First-principles data

* Ti4MoBi (space group C2/m): PET-MAD-S 1.6 (machine-learned potential) bulk elastic modulus 118 GPa
* Mn7As4 (space group P-6m2, #187): PET-OMat-S (machine-learned potential) bulk elastic modulus 107 GPa
* Ca2Cs2H2Cl3F (space group Fmmm, #69): r2SCAN bulk elastic modulus 30 GPa
* Al3GaSb4 (space group P-43m): PBEsol bulk elastic modulus 54 GPa
* Ta (space group Im-3m, #229): r2SCAN bulk elastic modulus 201 GPa [experiment: bulk modulus = 197 GPa (polycrystal, 293 K)]
* H4NCl phase III: HSE06 bulk elastic modulus 24 GPa [experiment: H4NCl (solid, Pm-3m): bulk modulus = 17 GPa (single crystal, 250 K, single-crystal elastic constants)]
* IrMn3Ti2Hf2 (space group Pmmm, #47): r2SCAN (remark: doubtful) bulk elastic modulus 151 GPa
* AlTa2Zr3C2 (space group P3m1, #156): SevenNet-0 (machine-learned potential) bulk elastic modulus 131 GPa
* Rh4MgSe8 (space group F-43m, #216): PET-MAD-S 1.6 (machine-learned potential) bulk elastic modulus 48 GPa
* NiCo2Hf3Si3 (space group P3m1, #156): SevenNet-l3i5 (machine-learned potential) bulk elastic modulus 146 GPa
* Cd5PbS6 (space group C2/m): HSE06 bulk elastic modulus 74 GPa
* Al2Pt3Sc (space group P63/mmc, #194): PET-MAD-S 1.6 (machine-learned potential) bulk elastic modulus 157 GPa